Calculated properties

| Compound | Symmetry | Functional | Volume [Å³ per atom] |
|---|---|---|---|
| Fe2Co5 | C2/m | MACE-MPA-0 (machine-learned potential) | 11.3 |
| YbAg2Si2 | I4/mmm | PET-OMat-S (machine-learned potential) | 18.3 |
| MgSc5Zn4 | P4/mmm | PET-OMat-S (machine-learned potential) | 19.8 |
| HfNbNiGe2 | C2/m | PET-OMat-S (machine-learned potential) | 16.0 |